Computed values

According to DFT-r2SCAN, AuNpN (P4/nmm) has a first-neighbor distance r(Np–N) of 2.24 Å and a distance between nearest gold atoms of 3.01 Å. At the DFT-r2SCAN level, Fe$_{4}$Ni$_{3}$ (I4/mmm) shows a first-neighbor distance r(Fe–Ni) of 2.40 Å. At the DFT-r2SCAN level, Tl$_{2}$Cu$_{2}$SnS$_{4}$ (Ibam) shows a first-neighbor distance r(Cu–S) of 2.29 Å, a first-neighbor distance r(Sn–S) of 2.41 Å and a first-neighbor distance r(Tl–S) of 3.28 Å. At the DFT-r2SCAN level, CaSc$_{3}$Ag$_{4}$ (P4/mmm) shows a first-neighbor distance r(Sc–Ag) of 2.93 Å and a first-neighbor distance r(Ca–Ag) of 3.09 Å. At the r²SCAN+rVV10 level, Na$_{2}$HfSnSe$_{4}$ (P2/m) shows a first-neighbor distance r(Hf–Se) of 2.66 Å, a first-neighbor distance r(Na–Se) of 2.91 Å and a first-neighbor distance r(Sn–Se) of 2.92 Å. According to DFT-r2SCAN, FeCo$_{3}$Ni$_{8}$ (P-31m) has a distance between nearest nickel atoms of 2.46 Å, a distance between nearest cobalt atoms of 2.47 Å and a first-neighbor distance r(Fe–Ni) of 2.47 Å. At the DFT-r2SCAN level, Mg$_{2}$Zr$_{5}$O$_{12}$ (P-1) shows a first-neighbor distance r(Zr–O) of 2.01 Å and a first-neighbor distance r(Mg–O) of 2.04 Å. According to r²SCAN+rVV10, Y6Te2Se (C2/m) has a first-neighbor distance r(Y–Se) of 2.79 Å and a first-neighbor distance r(Y–Te) of 3.13 Å. At the DFT-r2SCAN level, PuGeF$_{7}$ (P2$_{1}$) shows a first-neighbor distance r(Ge–F) of 1.79 Å and a first-neighbor distance r(Pu–F) of 2.27 Å. According to DFT-r2SCAN, ordered Pt$_{3}$In$_{0.5}$Al$_{0.5}$ (P4/mmm) has a first-neighbor distance r(Pt–Al) of 2.73 Å, a distance between nearest platinum atoms of 2.73 Å and a first-neighbor distance r(Pt–In) of 2.80 Å. According to r²SCAN+rVV10, Rb3LiS2 (Ibam) has a first-neighbor distance r(Li–S) of 2.62 Å and a first-neighbor distance r(Rb–S) of 3.21 Å. According to r²SCAN+rVV10, C$_{6}$H$_{7}$ClCoN$_{2}$O$_{3}$ (P2$_{1}$/c) has a first-neighbor distance r(O–H) of 0.99 Å, a first-neighbor distance r(C–H) of 1.08 Å, a first-neighbor distance r(C–O) of 1.25 Å, a first-neighbor distance r(C–N) of 1.33 Å, a first-neighbor distance r(H–Cl) of 2.03 Å and a first-neighbor distance r(Co–O) of 2.04 Å. According to r²SCAN+U, Ba4CaCu2Fe4F28 (C2) has a first-neighbor distance r(Cu–F) of 1.76 Å, a first-neighbor distance r(Fe–F) of 1.83 Å, a first-neighbor distance r(Ca–F) of 2.27 Å and a first-neighbor distance r(Ba–F) of 2.53 Å. At the r²SCAN+rVV10 level, Cs$_{2}$HgBr$_{4}$ (cesium tetrabromomercurate(II)) (P2$_{1}$/c) shows a first-neighbor distance r(Hg–Br) of 2.60 Å and a first-neighbor distance r(Cs–Br) of 3.55 Å. According to DFT-r2SCAN, K4EuSi3O9 (Ama2) has a first-neighbor distance r(Si–O) of 1.60 Å, a first-neighbor distance r(Eu–O) of 2.38 Å and a first-neighbor distance r(K–O) of 2.57 Å. According to DFT-r2SCAN, Rb2KCuF6 (I4/m) has a first-neighbor distance r(Cu–F) of 1.89 Å, a first-neighbor distance r(K–F) of 2.50 Å and a first-neighbor distance r(Rb–F) of 2.98 Å. At the DFT-r2SCAN level, ordered Mg$_{3}$In$_{0.8}$Ga$_{0.2}$ (P4/mmm) shows a first-neighbor distance r(Mg–Ga) of 3.04 Å, a distance between nearest magnesium atoms of 3.04 Å and a first-neighbor distance r(Mg–In) of 3.14 Å. At the DFT-r2SCAN level, Y$_{2}$PdGa$_{10}$ (I4/mmm) shows a distance between nearest gallium atoms of 2.38 Å, a first-neighbor distance r(Pd–Ga) of 2.55 Å and a first-neighbor distance r(Y–Ga) of 3.17 Å. At the DFT-r2SCAN level, BaCaMgZn (F-43m) shows a first-neighbor distance r(Ba–Mg) of 3.49 Å, a first-neighbor distance r(Ba–Zn) of 3.49 Å and a first-neighbor distance r(Ca–Mg) of 3.49 Å. According to DFT-r2SCAN, VRh$_{2}$Pt$_{4}$ (C2/m) has a first-neighbor distance r(Rh–Pt) of 2.63 Å and a first-neighbor distance r(V–Pt) of 2.69 Å. According to r²SCAN+U, RbZnMoF$_{6}$ (Imma) has a first-neighbor distance r(Zn–F) of 1.94 Å, a first-neighbor distance r(Mo–F) of 2.05 Å and a first-neighbor distance r(Rb–F) of 2.87 Å. According to DFT-r2SCAN, AuTaS$_{2}$ (P6$_{3}$/mmc) has a first-neighbor distance r(Au–S) of 2.33 Å and a first-neighbor distance r(Ta–S) of 2.46 Å. According to r²SCAN+rVV10, Hg2BrCl (I4mm) has a first-neighbor distance r(Hg–Cl) of 2.46 Å, a first-neighbor distance r(Hg–Br) of 2.57 Å and a distance between nearest mercury atoms of 2.57 Å. At the DFT-r2SCAN level, TiW2 (P-3m1) shows a distance between nearest tungsten atoms of 2.71 Å and a distance between nearest titanium atoms of 2.74 Å.